amorphous HfO₂ initially with 6.7 OH per nm², after 6.7 per nm² of the OH were replaced with F, recoil ejection of HfF from the surface, outward normal kick, whole HfF moiety with shared ligands, anchored by 4 Hf-O, 2 Hf-F and 1 F-Hf bonds, Hf 3.49 Å below the highest atom, 1.19 nm² cell, 0 K by r2SCAN (remark: a learned potential made the glass) → mean length of its Hf–O bonds with the surface prior to the kick 2.10 Å, mean length of its Hf–F bonds with the surface prior to the kick 2.25 Å, F–Hf internuclear separation for the bond holding it to the surface before the recoil is applied 2.11 Å, initial Hf-F bond length within the group 2.08 Å, group Bader charge q_Bader before recoil 1.96 e, initial Bader charge of the Hf recoil atom 2.69 e